Zn2CuPt [I4/mmm] was studied in r2SCAN meta-GGA, where its wavelength of the reflectance dip equals 410 nm and its R at the reflectance dip equals 38 %.

Within r²SCAN+rVV10, Ir2RuLa6Cl3 [C2/m] is found to have a wavelength of the reflectance dip of 550 nm and a R at the reflectance dip of 30 %.

Within r2SCAN meta-GGA, Al2NbSc [P4/mmm] is found to have a wavelength of the reflectance dip of 490 nm and a R at the reflectance dip of 45 %.

Sn2Ni2HfSc [P3m1] was studied in r2SCAN meta-GGA, where its wavelength of the reflectance dip equals 390 nm and its R at the reflectance dip equals 42 %.

Al2Zn2Ag7 [Imm2] was studied in r2SCAN meta-GGA, where its wavelength of the reflectance dip equals 480 nm and its R at the reflectance dip equals 62 %.

Within r2SCAN meta-GGA, V6GeSb [Pm-3] is found to have a wavelength of the reflectance dip of 440 nm and a R at the reflectance dip of 57 %.

Within r2SCAN meta-GGA, La3PdPt2Sn3 [P-62m] is found to have a wavelength of the reflectance dip of 420 nm and a R at the reflectance dip of 43 %.

Al3Ba4Ge5 [P-6m2] was studied in r2SCAN meta-GGA, where its wavelength of the reflectance dip equals 690 nm and its R at the reflectance dip equals 34 %.

Within r2SCAN meta-GGA, MgSc2Zr3N6 [C2/m] is found to have a wavelength of the reflectance dip of 580 nm and a R at the reflectance dip of 3 %.

Within r²SCAN+rVV10, AgPbBr4 [P21/c] is found to have a wavelength of the reflectance dip of 580 nm and a R at the reflectance dip of 8 %.

Within r2SCAN meta-GGA, AuPt2Y3 [P4/mmm] is found to have a wavelength of the reflectance dip of 400 nm and a R at the reflectance dip of 28 %.

SnIn2Rh3Y3 [Amm2] was studied in r2SCAN meta-GGA, where its wavelength of the reflectance dip equals 620 nm and its R at the reflectance dip equals 43 %.

Within r2SCAN meta-GGA, Ni8YLa3 [R3m] is found to have a wavelength of the reflectance dip of 690 nm and a R at the reflectance dip of 54 %.

LaSc2Au3 [P4/mmm] was studied in r2SCAN meta-GGA, where its wavelength of the reflectance dip equals 610 nm and its R at the reflectance dip equals 46 %.

Ga4Zn4Mg [I4/mmm] was studied in r2SCAN meta-GGA, where its wavelength of the reflectance dip equals 650 nm and its R at the reflectance dip equals 82 %.

Within r2SCAN meta-GGA, Ga6PtLa [P4/mmm] is found to have a wavelength of the reflectance dip of 670 nm and a R at the reflectance dip of 54 %.